Substitutional oxygen on the phosphorus site in zinc-blende BP (defect charge of +1) was studied in DFT-PBEsol, where its distance from O to B (the 3 nearest B) equals 1.65 Å, its stretching force constant between O and B (the 3 nearest B) equals 1.7 eV/Å², its distance from O to B (the 4th nearest B) equals 2.64 Å and its stretching force constant between O and B (the 4th nearest B) equals -1.8 eV/Å².